DFT results

compound; space group; case; method; remark; ω_max(Γ) [cm^-1]
orthorhombic ordered Zr0.5Ti0.5GeO4; Immm; 5 GPa; rigid-ion Morse (force field); without LO-TO splitting; 1036